Calculated properties

When CaBeSbH (space group P3m1) is calculated with HSE06, the computed band gap is 1.86 eV.